Relaxed structures from a DFT study of the reaction O-H* + As(NMe2)3 → O-As(NMe2)2* + HNMe2 (first ligand exchange) on hydroxylated α-Al2O3(0001), with 15.3 bridging OH per nm²

They can include metastable forms, forms that only their symmetry keeps from distorting, and reference structures, such as a clean host or a free molecule. Many lattices were held, and may come from another functional. Learned potentials proposed many of the starting structures, and made any amorphous part.

A free molecule (1 As, 6 C, 18 H and 3 N atoms), relaxed in r2SCAN+rVV10:
28
pbc="F F F"
As -0.96 0.442 0.105
C -1.784 -2.154 0.74
N -0.888 -1.402 -0.115
C 0.346 -2.103 -0.402
H -2.682 -1.568 0.956
H -2.098 -3.079 0.238
H -1.322 -2.44 1.7
H 0.887 -2.398 0.512
H 1 -1.472 -1.006
H 0.13 -3.019 -0.968
C -0.561 0.326 -2.656
N 0.067 0.796 -1.428
C 0.445 2.198 -1.55
H 0.167 0.384 -3.473
H -0.877 -0.712 -2.545
H -1.439 0.928 -2.951
H -0.404 2.856 -1.805
H 0.887 2.553 -0.618
H 1.189 2.297 -2.348
C 1.745 0.546 1.164
N 0.369 0.977 1.286
C -0.058 1.14 2.66
H 1.995 0.393 0.113
H 2.416 1.317 1.569
H 1.946 -0.388 1.714
H 0.531 1.927 3.149
H -1.11 1.436 2.697
H 0.061 0.22 3.259

A slab (49 Al, 1 As, 6 C, 39 H, 3 N and 84 O atoms), relaxed in r2SCAN+rVV10 with the first 35 atoms held:
182
Lattice="12.5758 0 0 -6.2879 10.891 0 0 0 27.5" pbc="T T F"
Al 0.001 0 6
Al 8.085 1.556 6
Al 3.594 3.112 6
Al -0.897 4.668 6
Al 7.187 6.224 6
Al 2.696 7.78 6
Al -1.796 9.335 6
O 11.002 0.59 6.137
O 1.299 1.069 6.137
O 3.871 1.453 6.137
O 6.511 2.146 6.137
O 9.383 2.625 6.137
O -0.621 3.009 6.137
O 2.019 3.702 6.137
O 4.892 4.181 6.137
O 7.464 4.565 6.137
O -2.472 5.258 6.137
O 0.401 5.737 6.137
O 2.972 6.121 6.137
O 5.612 6.814 6.137
O -4.091 7.293 6.137
O -1.519 7.677 6.137
O 1.121 8.369 6.137
O 3.994 8.848 6.137
O 6.565 9.233 6.137
O -3.37 9.925 6.137
O -0.498 10.404 6.137
O 2.074 10.789 6.137
Al 5.391 1.038 7.002
Al 0.899 2.594 7.002
Al 8.984 4.149 7.002
Al 4.492 5.705 7.002
Al 0.001 7.261 7.002
Al -4.491 8.817 7.002
Al 3.594 10.373 7.002
Al 2.695 0.519 7.278
Al 10.78 2.075 7.279
Al 6.288 3.631 7.279
Al 1.798 5.187 7.279
Al -2.694 6.742 7.278
Al 5.39 8.298 7.28
Al 0.899 9.854 7.278
O 4.275 0.067 8.278
O 6.788 0.56 8.277
O 9.6 0.932 8.279
O -0.216 1.621 8.281
O 2.296 2.114 8.276
O 5.108 2.488 8.278
O 7.87 3.178 8.281
O 10.38 3.671 8.278
O 0.616 4.042 8.277
O 3.379 4.734 8.277
O 5.89 5.227 8.277
O 8.701 5.599 8.279
O -1.115 6.29 8.28
O 1.396 6.783 8.276
O 4.209 7.156 8.278
O 6.971 7.846 8.28
O -3.094 8.338 8.278
O -0.284 8.712 8.276
O 2.48 9.402 8.28
O 4.991 9.893 8.279
O -4.775 10.267 8.279
Al 8.088 1.554 9.148
Al 3.594 3.112 9.15
Al -0.895 4.666 9.15
Al 7.187 6.222 9.149
Al -1.795 9.335 9.146
Al 2.695 7.777 9.153
Al -6.287 10.889 9.152
Al 5.388 1.041 9.605
Al 0.897 2.595 9.607
Al 8.982 4.15 9.606
Al 4.487 5.708 9.61
Al -0.001 7.26 9.607
Al -4.497 8.818 9.608
Al 3.592 10.368 9.609
O 8.362 0.123 10.461
O 11.186 0.475 10.468
O 1.111 0.964 10.464
O 3.87 1.678 10.46
O 6.696 2.033 10.466
O 9.197 2.52 10.465
O -0.624 3.231 10.459
O 2.207 3.589 10.461
O 4.707 4.077 10.462
O 7.464 4.79 10.46
O -2.288 5.144 10.469
O 0.209 5.626 10.458
O 2.961 6.341 10.452
O 5.796 6.7 10.47
O 8.301 7.187 10.462
O -1.518 7.902 10.461
O 1.303 8.261 10.46
O 3.804 8.739 10.469
O 6.562 9.455 10.465
O -3.187 9.813 10.464
O -0.685 10.303 10.458
Al 2.696 0.521 11.382
Al 10.782 2.071 11.382
Al 6.29 3.63 11.38
Al 1.798 5.186 11.392
Al -2.69 6.741 11.38
Al 5.381 8.293 11.404
Al 0.9 9.852 11.377
Al 12.556 0.017 11.719
Al 8.065 1.576 11.715
Al 3.574 3.136 11.715
Al -0.915 4.684 11.716
Al 7.168 6.243 11.712
Al 2.665 7.786 11.724
Al -1.821 9.359 11.709
O 6.948 0.442 12.612
H 4.821 0.608 12.641
O 9.606 1.102 12.567
O -0.42 1.541 12.623
O 2.452 1.999 12.606
H 0.335 2.158 12.635
O 5.116 2.658 12.564
O 7.667 3.098 12.623
O -2.034 3.553 12.615
H 8.425 3.71 12.641
O 0.628 4.197 12.55
O 3.166 4.647 12.625
O 6.056 5.108 12.614
O 8.711 5.77 12.567
O -1.309 6.213 12.624
O 1.526 6.663 12.578
H -0.542 6.816 12.614
O 4.205 7.322 12.56
O 6.778 7.769 12.619
O -2.936 8.221 12.606
H 7.531 8.388 12.629
O -0.283 8.899 12.57
O 2.27 9.318 12.626
O 5.146 9.778 12.611
H 3.034 9.922 12.636
O -4.765 10.437 12.566
O -2.218 10.879 12.622
H 3.898 5.287 12.658
H 7.385 0.148 13.418
H 2.864 1.711 13.426
H -1.607 3.248 13.421
H 6.499 4.791 13.407
H -2.515 7.933 13.421
H -0.154 9.264 13.446
H 5.543 9.464 13.428
H 9.767 1.385 13.468
H 5.269 2.943 13.466
H 0.855 4.427 13.451
H 8.869 6.058 13.466
H 1.747 6.459 13.503
H 4.243 7.408 13.521
H -4.604 10.722 13.466
H 6.044 7.14 14.682
H -0.324 5.456 14.834
H -0.066 7.746 14.915
H 1.545 8.455 15.015
H 4.12 9.251 14.978
H 5.472 5.622 15.378
N 1.404 6.419 15.521
C 5.518 6.703 15.539
C 0.853 7.77 15.511
N 4.159 7.238 15.635
H 0.836 4.401 15.693
C 0.375 5.394 15.679
C 4.126 8.673 15.911
As 2.982 6.049 16.44
H 6.109 6.894 16.451
H 0.611 8.151 16.514
H 3.235 8.933 16.483
H 5 8.98 16.503
H -0.218 5.497 16.601
N 2.658 7.07 18.008
H 0.613 6.613 18.172
H 4.707 7.467 18.253
C 1.519 6.597 18.779
C 3.849 7.136 18.842
H 1.648 5.577 19.184
H 4.109 6.173 19.316
H 1.359 7.269 19.631
H 3.693 7.867 19.644

A slab (49 Al, 1 As, 6 C, 39 H, 3 N and 84 O atoms), relaxed in r2SCAN+rVV10 with the first 35 atoms held:
182
Lattice="12.5758 0 0 -6.2879 10.891 0 0 0 27.5" pbc="T T F"
Al 0.001 0 6
Al 8.085 1.556 6
Al 3.594 3.112 6
Al -0.897 4.668 6
Al 7.187 6.224 6
Al 2.696 7.78 6
Al -1.796 9.335 6
O 11.002 0.59 6.137
O 1.299 1.069 6.137
O 3.871 1.453 6.137
O 6.511 2.146 6.137
O 9.383 2.625 6.137
O -0.621 3.009 6.137
O 2.019 3.702 6.137
O 4.892 4.181 6.137
O 7.464 4.565 6.137
O -2.472 5.258 6.137
O 0.401 5.737 6.137
O 2.972 6.121 6.137
O 5.612 6.814 6.137
O -4.091 7.293 6.137
O -1.519 7.677 6.137
O 1.121 8.369 6.137
O 3.994 8.848 6.137
O 6.565 9.233 6.137
O -3.37 9.925 6.137
O -0.498 10.404 6.137
O 2.074 10.789 6.137
Al 5.391 1.038 7.002
Al 0.899 2.594 7.002
Al 8.984 4.149 7.002
Al 4.492 5.705 7.002
Al 0.001 7.261 7.002
Al -4.491 8.817 7.002
Al 3.594 10.373 7.002
Al 2.695 0.519 7.278
Al 10.781 2.075 7.279
Al 6.288 3.631 7.278
Al 1.798 5.187 7.279
Al -2.694 6.743 7.279
Al 5.39 8.298 7.28
Al 0.899 9.854 7.279
O 4.275 0.067 8.278
O 6.788 0.56 8.277
O 9.6 0.932 8.278
O -0.216 1.621 8.281
O 2.296 2.113 8.276
O 5.107 2.488 8.278
O 7.87 3.178 8.279
O 10.381 3.671 8.278
O 0.615 4.042 8.276
O 3.378 4.733 8.276
O 5.89 5.227 8.276
O 8.701 5.6 8.278
O -1.115 6.29 8.279
O 1.396 6.783 8.275
O 4.209 7.156 8.277
O 6.97 7.846 8.28
O -3.094 8.338 8.277
O -0.284 8.712 8.276
O 2.48 9.401 8.28
O 4.991 9.893 8.278
O -4.775 10.266 8.279
Al 8.089 1.554 9.147
Al 3.593 3.112 9.148
Al -0.895 4.667 9.149
Al 7.187 6.222 9.149
Al -1.795 9.334 9.145
Al 2.695 7.777 9.154
Al 6.288 10.888 9.154
Al 5.388 1.04 9.604
Al 0.896 2.593 9.607
Al 8.983 4.151 9.605
Al 4.488 5.709 9.608
Al 0 7.26 9.606
Al -4.498 8.818 9.609
Al 3.592 10.367 9.609
O 2.963 6.341 10.449
O 8.362 0.123 10.46
O 11.185 0.475 10.468
O 1.11 0.963 10.465
O 3.87 1.678 10.46
O 6.696 2.034 10.464
O 9.197 2.521 10.463
O -0.623 3.23 10.461
O 2.205 3.588 10.46
O 4.706 4.077 10.459
O 7.465 4.79 10.458
O -2.288 5.144 10.469
O 0.208 5.625 10.455
O 5.798 6.699 10.47
O 8.301 7.188 10.462
O -1.517 7.902 10.462
O 1.302 8.261 10.461
O 3.803 8.738 10.467
O 6.56 9.454 10.467
O -3.186 9.814 10.464
O -0.685 10.302 10.459
Al 2.695 0.52 11.381
Al 10.782 2.071 11.382
Al 6.289 3.631 11.373
Al 1.796 5.186 11.383
Al -2.69 6.741 11.381
Al 5.379 8.29 11.405
Al 0.902 9.851 11.376
Al 12.553 0.014 11.723
Al 8.063 1.577 11.713
Al 3.573 3.136 11.713
Al -0.916 4.685 11.717
Al 7.167 6.246 11.714
Al 2.67 7.784 11.726
Al -1.82 9.359 11.708
O 6.946 0.444 12.61
H 4.818 0.61 12.641
O 9.603 1.104 12.566
O -0.421 1.54 12.628
O 2.451 1.999 12.605
H 0.334 2.156 12.643
O 5.115 2.66 12.564
O 7.667 3.1 12.624
O -2.037 3.552 12.614
H 8.429 3.707 12.636
O 0.624 4.203 12.562
O 3.167 4.652 12.616
O 6.063 5.102 12.618
H 3.899 5.293 12.642
O 8.711 5.771 12.567
O -1.31 6.212 12.627
O 1.524 6.659 12.566
H -0.54 6.812 12.62
O 4.209 7.322 12.562
O 6.774 7.771 12.622
O -2.934 8.221 12.607
H 7.523 8.394 12.628
O -0.285 8.903 12.579
O 2.271 9.319 12.624
O 5.133 9.78 12.608
H 3.04 9.917 12.638
O -4.765 10.433 12.565
O -2.219 10.879 12.623
H 7.386 0.154 13.414
H 2.864 1.712 13.425
H -1.609 3.253 13.421
H 6.54 4.756 13.379
H -2.505 7.93 13.417
H -0.172 9.299 13.444
H 5.49 9.462 13.442
H 9.764 1.392 13.465
H 5.259 2.961 13.462
H 0.833 4.48 13.455
H 8.869 6.065 13.465
H 1.762 6.413 13.477
H 4.303 7.42 13.524
H -4.596 10.707 13.467
H 0.226 7.709 14.876
H 1.863 8.337 14.882
H 6.415 7.409 15.019
H 5.856 5.745 15.116
H -0.253 5.47 15.189
N 1.648 6.318 15.436
C 1.172 7.695 15.432
C 5.786 6.724 15.594
N 4.393 7.195 15.553
H 0.982 4.357 15.827
H 4.972 9.186 15.805
C 0.609 5.388 15.866
As 3.318 5.73 16.049
C 4.31 8.454 16.287
H 3.301 8.862 16.27
H 0.98 8.101 16.437
H 6.165 6.647 16.626
H 0.253 5.579 16.892
H 4.639 8.347 17.333
N 3.252 5.912 17.912
H 3.896 3.92 18.062
H 2.416 7.834 18.061
C 3.336 4.659 18.641
C 2.446 6.894 18.607
H 1.409 6.556 18.769
H 2.346 4.232 18.874
H 3.863 4.81 19.593
H 2.879 7.098 19.597

A slab (49 Al, 1 As, 6 C, 39 H, 3 N and 84 O atoms), relaxed in r2SCAN+rVV10 with the first 35 atoms held:
182
Lattice="12.5758 0 0 -6.2879 10.891 0 0 0 27.5" pbc="T T F"
Al 0.001 0 6
Al 8.085 1.556 6
Al 3.594 3.112 6
Al -0.897 4.668 6
Al 7.187 6.224 6
Al 2.696 7.78 6
Al -1.796 9.335 6
O 11.002 0.59 6.137
O 1.299 1.069 6.137
O 3.871 1.453 6.137
O 6.511 2.146 6.137
O 9.383 2.625 6.137
O -0.621 3.009 6.137
O 2.019 3.702 6.137
O 4.892 4.181 6.137
O 7.464 4.565 6.137
O -2.472 5.258 6.137
O 0.401 5.737 6.137
O 2.972 6.121 6.137
O 5.612 6.814 6.137
O -4.091 7.293 6.137
O -1.519 7.677 6.137
O 1.121 8.369 6.137
O 3.994 8.848 6.137
O 6.565 9.233 6.137
O -3.37 9.925 6.137
O -0.498 10.404 6.137
O 2.074 10.789 6.137
Al 5.391 1.038 7.002
Al 0.899 2.594 7.002
Al 8.984 4.149 7.002
Al 4.492 5.705 7.002
Al 0.001 7.261 7.002
Al -4.491 8.817 7.002
Al 3.594 10.373 7.002
Al 2.695 0.52 7.278
Al 10.781 2.074 7.278
Al 6.287 3.632 7.278
Al 1.798 5.189 7.282
Al -2.694 6.742 7.277
Al 5.388 8.298 7.28
Al 0.901 9.853 7.278
O 4.276 0.066 8.278
O 6.788 0.56 8.277
O 9.6 0.931 8.277
O -0.215 1.622 8.279
O 2.296 2.114 8.278
O 5.106 2.487 8.28
O 7.869 3.178 8.28
O 10.38 3.672 8.276
O 0.617 4.043 8.276
O 3.378 4.733 8.274
O 5.889 5.223 8.274
O 8.699 5.599 8.278
O -1.116 6.291 8.28
O 1.394 6.787 8.279
O 4.208 7.154 8.279
O 6.973 7.846 8.277
O -3.091 8.337 8.277
O -0.283 8.712 8.276
O 2.477 9.401 8.282
O 4.992 9.893 8.276
O -4.772 10.266 8.279
Al 8.09 1.553 9.145
Al 3.589 3.117 9.149
Al -0.893 4.667 9.146
Al 7.182 6.221 9.145
Al -1.791 9.333 9.138
Al 0.001 -0.001 9.15
Al 2.698 7.777 9.172
Al 5.388 1.042 9.601
Al 0.902 2.601 9.612
Al 8.981 4.151 9.602
Al 4.478 5.711 9.612
Al 0.006 7.252 9.609
Al -4.498 8.815 9.604
Al 3.593 10.361 9.607
O 2.947 6.33 10.446
O 8.365 0.127 10.461
O 11.185 0.473 10.464
O 1.11 0.962 10.464
O 3.867 1.671 10.458
O 6.697 2.033 10.466
O 9.196 2.521 10.461
O -0.629 3.224 10.453
O 2.205 3.591 10.474
O 4.706 4.075 10.461
O 7.467 4.789 10.463
O -2.292 5.14 10.466
O 0.205 5.622 10.464
O 5.81 6.698 10.451
O 8.307 7.188 10.462
O -1.508 7.903 10.468
O 1.287 8.262 10.479
O 3.792 8.739 10.463
O 6.563 9.454 10.461
O -3.185 9.81 10.461
O -0.681 10.306 10.463
Al 2.688 0.512 11.376
Al 10.781 2.064 11.374
Al 6.287 3.633 11.37
Al -2.684 6.734 11.374
Al 5.375 8.294 11.387
Al 0.915 9.858 11.366
Al 1.792 5.22 11.464
Al 12.554 0.013 11.721
Al 8.066 1.59 11.71
Al 3.565 3.115 11.704
Al -0.915 4.663 11.703
Al 7.169 6.251 11.707
Al -1.822 9.352 11.691
Al 2.636 7.738 11.768
O 4.233 7.353 12.488
O 6.977 0.449 12.64
H 4.796 0.639 12.613
O 9.602 1.108 12.569
O -0.421 1.54 12.623
O 2.452 1.982 12.609
H 0.327 2.165 12.635
O 5.12 2.639 12.55
O 7.662 3.111 12.622
O -2.042 3.546 12.61
H 8.418 3.725 12.641
O 0.614 4.173 12.56
O 3.201 4.613 12.64
O 6.044 5.115 12.614
H 3.965 5.211 12.617
O 8.713 5.776 12.574
O -1.286 6.202 12.609
H -0.457 6.72 12.564
O 6.772 7.766 12.627
O -2.916 8.211 12.613
H 7.518 8.391 12.642
O 2.28 9.323 12.629
O 5.133 9.788 12.598
H 3.075 9.889 12.604
O -4.764 10.423 12.562
O -2.215 10.876 12.619
O 1.577 6.642 12.685
O -0.297 8.982 12.655
H -0.326 9.67 13.331
H 7.514 0.133 13.376
H 2.866 1.691 13.426
H -1.601 3.243 13.409
H 6.489 4.791 13.402
H 4.315 6.985 13.377
H -2.438 7.902 13.388
H 5.485 9.43 13.417
H 9.77 1.424 13.457
H 5.286 2.914 13.453
H 0.791 4.468 13.46
H 8.831 6.123 13.459
H -4.608 10.709 13.463
H 0.711 7.912 13.937
H 3.671 8.671 14.706
As 1.904 5.992 14.902
H -0.882 6.421 14.88
N 0.755 7.749 14.964
N 3.669 6.61 15.085
H 1.958 9.461 15.114
H 5.201 7.992 15.242
H 4.183 4.592 15.335
H -1.295 8.106 15.271
H 5.534 5.738 15.391
C -0.567 7.304 15.439
C 4.115 7.959 15.402
C 4.493 5.577 15.699
C 1.145 8.987 15.655
H 0.286 9.669 15.676
H 0.414 4.051 16.138
H 3.923 8.28 16.437
H -0.509 7.087 16.506
H 1.437 8.77 16.683
N 1.643 5.622 16.762
H 4.448 5.568 16.798
C 0.694 4.578 17.059
H -0.236 4.955 17.523
H 1.12 3.834 17.75
H 2.817 7.093 17.671
C 2.056 6.356 17.93
H 1.22 6.887 18.423
H 2.49 5.684 18.688

A slab (49 Al, 1 As, 6 C, 39 H, 3 N and 84 O atoms), relaxed in r2SCAN+rVV10 with the first 35 atoms held:
182
Lattice="12.5758 0 0 -6.2879 10.891 0 0 0 27.5" pbc="T T F"
Al 0.001 0 6
Al 8.085 1.556 6
Al 3.594 3.112 6
Al -0.897 4.668 6
Al 7.187 6.224 6
Al 2.696 7.78 6
Al -1.796 9.335 6
O 11.002 0.59 6.137
O 1.299 1.069 6.137
O 3.871 1.453 6.137
O 6.511 2.146 6.137
O 9.383 2.625 6.137
O -0.621 3.009 6.137
O 2.019 3.702 6.137
O 4.892 4.181 6.137
O 7.464 4.565 6.137
O -2.472 5.258 6.137
O 0.401 5.737 6.137
O 2.972 6.121 6.137
O 5.612 6.814 6.137
O -4.091 7.293 6.137
O -1.519 7.677 6.137
O 1.121 8.369 6.137
O 3.994 8.848 6.137
O 6.565 9.233 6.137
O -3.37 9.925 6.137
O -0.498 10.404 6.137
O 2.074 10.789 6.137
Al 5.391 1.038 7.002
Al 0.899 2.594 7.002
Al 8.984 4.149 7.002
Al 4.492 5.705 7.002
Al 0.001 7.261 7.002
Al -4.491 8.817 7.002
Al 3.594 10.373 7.002
Al 2.695 0.519 7.279
Al 10.781 2.074 7.279
Al 6.289 3.631 7.278
Al 1.798 5.187 7.279
Al -2.694 6.743 7.279
Al 5.39 8.299 7.279
Al 0.899 9.854 7.278
O 4.275 0.067 8.279
O 6.787 0.559 8.276
O 9.6 0.932 8.277
O -0.215 1.622 8.281
O 2.296 2.115 8.278
O 5.107 2.488 8.277
O 7.87 3.178 8.277
O 10.382 3.671 8.277
O 0.616 4.043 8.278
O 3.377 4.734 8.278
O 5.889 5.227 8.276
O 8.701 5.6 8.277
O -1.114 6.29 8.279
O 1.398 6.782 8.275
O 4.209 7.154 8.277
O 6.97 7.846 8.28
O -3.094 8.338 8.277
O -0.283 8.711 8.276
O 2.479 9.402 8.276
O 4.992 9.895 8.277
O -4.775 10.267 8.28
Al 8.087 1.554 9.146
Al 3.594 3.111 9.15
Al -0.895 4.666 9.15
Al 7.188 6.222 9.149
Al 2.695 7.779 9.148
Al -1.795 9.333 9.149
Al -6.287 10.889 9.154
Al 5.386 1.038 9.605
Al 0.897 2.593 9.609
Al 8.983 4.15 9.605
Al 4.488 5.708 9.607
Al -0.002 7.26 9.606
Al -4.496 8.819 9.609
Al 3.592 10.371 9.606
O 8.361 0.123 10.457
O 11.186 0.476 10.468
O 1.111 0.964 10.466
O 3.869 1.679 10.46
O 6.696 2.034 10.459
O 9.197 2.52 10.462
O -0.622 3.232 10.462
O 2.204 3.59 10.468
O 4.704 4.076 10.46
O 7.465 4.789 10.454
O -2.286 5.144 10.464
O 0.212 5.629 10.462
O 2.968 6.343 10.458
O 5.797 6.699 10.468
O 8.299 7.187 10.462
O -1.52 7.901 10.459
O 1.305 8.257 10.456
O 3.805 8.741 10.456
O 6.561 9.455 10.467
O -3.187 9.813 10.466
O -0.686 10.299 10.46
Al 2.696 0.52 11.383
Al 10.782 2.071 11.383
Al 6.29 3.629 11.371
Al 1.797 5.186 11.39
Al -2.691 6.741 11.379
Al 5.382 8.292 11.397
Al 0.899 9.85 11.376
Al 12.554 0.014 11.726
Al 8.062 1.575 11.711
Al 3.573 3.137 11.718
Al -0.92 4.686 11.717
Al 7.167 6.244 11.714
Al 2.677 7.794 11.713
Al -1.82 9.357 11.716
O 6.934 0.444 12.595
H 4.826 0.601 12.639
O 9.6 1.101 12.57
O -0.423 1.54 12.628
O 2.452 2.001 12.61
H 0.331 2.156 12.647
O 5.116 2.655 12.559
O 7.664 3.096 12.622
O -2.041 3.551 12.609
H 8.422 3.708 12.638
O 0.62 4.211 12.569
O 3.172 4.658 12.626
O 6.054 5.099 12.598
H 3.91 5.295 12.639
O 8.709 5.764 12.56
O -1.32 6.209 12.623
O 1.536 6.671 12.59
H -0.56 6.819 12.639
O 4.208 7.34 12.575
O 6.769 7.764 12.627
O -2.937 8.218 12.609
H 7.52 8.383 12.643
O -0.278 8.882 12.563
O 2.269 9.321 12.607
O 5.134 9.78 12.607
H 3.026 9.934 12.618
O -4.765 10.435 12.568
O -2.218 10.879 12.624
H 7.337 0.163 13.422
H 2.865 1.707 13.427
H -1.622 3.26 13.425
H 6.486 4.778 13.395
H -2.511 7.919 13.418
H 9.753 1.406 13.466
H 5.29 2.919 13.463
H 0.792 4.495 13.468
H 8.886 6.029 13.463
H 1.883 6.445 13.459
H 4.333 7.648 13.489
H -0.117 9.162 13.465
H 5.474 9.472 13.452
H -4.601 10.708 13.471
H 6.18 6.581 14.781
H 4.636 5.732 14.883
H 3.248 10.055 14.954
H 1.499 10.194 15.163
C 5.278 6.461 15.39
N 4.602 7.756 15.48
H 6.331 8.918 15.536
C 2.463 10.192 15.7
As 2.814 7.445 16.017
H 8.872 0.284 16.174
C 5.451 8.723 16.163
H 4.924 9.66 16.336
H 5.553 6.067 16.383
N 2.514 9.156 16.724
H 2.175 4.842 16.764
H 0.389 9.164 17.021
H 5.816 8.354 17.135
H 3.712 4.617 17.623
C 2.748 5.152 17.642
C 1.338 9.238 17.581
N 2.911 6.591 17.651
H 1.342 10.208 18.092
H 1.357 8.448 18.332
H 2.203 4.824 18.537
H 4.744 6.641 18.73
C 3.735 7.084 18.735
H 3.828 8.169 18.665
H 3.273 6.838 19.702

A slab (49 Al, 1 As, 6 C, 39 H, 3 N and 84 O atoms), relaxed in r2SCAN+rVV10 with the first 35 atoms held:
182
Lattice="12.5758 0 0 -6.2879 10.891 0 0 0 27.5" pbc="T T F"
Al 0.001 0 6
Al 8.085 1.556 6
Al 3.594 3.112 6
Al -0.897 4.668 6
Al 7.187 6.224 6
Al 2.696 7.78 6
Al -1.796 9.335 6
O 11.002 0.59 6.137
O 1.299 1.069 6.137
O 3.871 1.453 6.137
O 6.511 2.146 6.137
O 9.383 2.625 6.137
O -0.621 3.009 6.137
O 2.019 3.702 6.137
O 4.892 4.181 6.137
O 7.464 4.565 6.137
O -2.472 5.258 6.137
O 0.401 5.737 6.137
O 2.972 6.121 6.137
O 5.612 6.814 6.137
O -4.091 7.293 6.137
O -1.519 7.677 6.137
O 1.121 8.369 6.137
O 3.994 8.848 6.137
O 6.565 9.233 6.137
O -3.37 9.925 6.137
O -0.498 10.404 6.137
O 2.074 10.789 6.137
Al 5.391 1.038 7.002
Al 0.899 2.594 7.002
Al 8.984 4.149 7.002
Al 4.492 5.705 7.002
Al 0.001 7.261 7.002
Al -4.491 8.817 7.002
Al 3.594 10.373 7.002
Al 2.696 0.519 7.28
Al 10.78 2.075 7.279
Al 6.288 3.631 7.279
Al 1.798 5.186 7.278
Al -2.694 6.743 7.279
Al 5.39 8.299 7.279
Al 0.898 9.854 7.279
O 4.276 0.067 8.28
O 6.788 0.559 8.278
O 9.599 0.932 8.279
O -0.216 1.621 8.28
O 2.296 2.114 8.277
O 5.107 2.488 8.278
O 7.869 3.178 8.279
O 10.381 3.67 8.276
O 0.616 4.042 8.277
O 3.378 4.733 8.278
O 5.889 5.227 8.277
O 8.7 5.599 8.278
O -1.114 6.29 8.278
O 1.397 6.782 8.274
O 4.209 7.155 8.276
O 6.971 7.846 8.279
O -3.093 8.338 8.278
O -0.283 8.711 8.276
O 2.48 9.402 8.277
O 4.991 9.894 8.277
O -4.773 10.267 8.278
Al 3.595 3.11 9.15
Al -0.896 4.666 9.148
Al 7.187 6.223 9.149
Al 2.695 7.778 9.145
Al 8.086 1.555 9.151
Al -1.794 9.334 9.153
Al -6.286 10.889 9.151
Al 5.387 1.037 9.608
Al 0.896 2.593 9.607
Al 8.979 4.149 9.606
Al 4.489 5.705 9.607
Al -0.001 7.262 9.606
Al -4.492 8.819 9.608
Al 3.589 10.373 9.607
O 8.359 0.121 10.462
O 11.185 0.475 10.468
O 1.111 0.962 10.463
O 3.87 1.678 10.461
O 6.694 2.034 10.465
O 9.195 2.52 10.462
O -0.623 3.232 10.46
O 2.204 3.589 10.464
O 4.705 4.077 10.463
O 7.462 4.789 10.461
O -2.289 5.143 10.463
O 0.213 5.628 10.458
O 2.969 6.344 10.454
O 5.798 6.7 10.464
O 8.298 7.187 10.462
O -1.519 7.9 10.46
O 1.307 8.26 10.455
O 3.808 8.743 10.46
O 6.564 9.456 10.461
O -3.184 9.811 10.468
O -0.687 10.297 10.462
Al 2.698 0.516 11.383
Al 10.78 2.073 11.382
Al 6.288 3.629 11.385
Al 1.798 5.185 11.384
Al -2.694 6.741 11.377
Al 5.391 8.295 11.382
Al 0.894 9.85 11.387
Al 12.555 0.019 11.719
Al 8.06 1.573 11.718
Al 3.57 3.133 11.717
Al -0.919 4.685 11.713
Al 7.166 6.242 11.716
Al 2.673 7.798 11.706
Al -1.811 9.355 11.728
O 6.929 0.445 12.596
O 9.604 1.105 12.564
O -0.423 1.541 12.625
O 2.446 1.997 12.604
H 0.333 2.155 12.645
O 5.109 2.663 12.57
O 7.663 3.096 12.625
O -2.04 3.554 12.61
H 8.417 3.712 12.644
O 0.62 4.21 12.564
O 3.164 4.652 12.625
O 6.045 5.11 12.61
O 8.71 5.767 12.563
O -1.313 6.213 12.612
O 1.535 6.669 12.576
H -0.559 6.831 12.594
O 4.214 7.319 12.554
O 6.765 7.763 12.625
O -2.938 8.217 12.608
H 7.522 8.377 12.644
O -0.27 8.891 12.572
O 2.275 9.318 12.617
O 5.151 9.771 12.615
H 3.023 9.941 12.629
O -4.767 10.433 12.564
O -2.222 10.878 12.629
H 4.827 0.594 12.654
H 3.91 5.277 12.654
H 7.267 0.142 13.442
H 2.856 1.706 13.423
H -1.621 3.258 13.424
H 6.458 4.82 13.428
H 1.889 6.46 13.447
H -2.517 7.919 13.419
H 5.583 9.458 13.416
H 9.748 1.409 13.461
H 5.259 2.962 13.468
H 0.799 4.484 13.464
H 8.87 6.046 13.465
H 4.361 7.561 13.469
H -0.069 9.109 13.491
H -4.595 10.698 13.468
H 3.739 10.456 14.699
H -0.479 7.143 14.772
H 2.076 10.829 15.191
H -1.646 8.361 15.321
C -0.702 7.857 15.571
C 3.071 10.578 15.564
As 2.027 7.965 15.699
N 0.356 8.854 15.696
H 5.025 8.795 15.953
H 2.176 5.217 16.061
H 9.721 0.534 16.163
N 3.012 9.393 16.413
H -0.802 10.435 16.423
H -0.867 7.297 16.508
C 4.356 8.998 16.811
C 0.025 9.797 16.759
H 0.879 10.427 17.004
C 1.951 5.516 17.091
N 2.08 6.949 17.234
H 0.942 5.152 17.343
H 4.319 8.104 17.436
H 4.807 9.811 17.39
H 2.663 4.998 17.75
H -0.298 9.288 17.681
C 1.812 7.449 18.562
H 1.96 8.531 18.586
H 0.786 7.223 18.897
H 2.502 6.993 19.288
